Calculated properties

## Si2H6 adsorbed on Mo(110) with an Br precoverage of 3.6 nm⁻², surface cell area 1.12 nm²
rev-vdW-DF2 results
remark: an adsorbate has partly split; it may split as it lands
adsorbate Si–Si bond length: 2.93 angstrom